* AsCl6LiNaRb in R3: DFT (r2SCAN) mixing enthalpy with respect to R-3 RbLi2AsCl6 and R-3 RbNa2AsCl6 4.257 meV atom⁻¹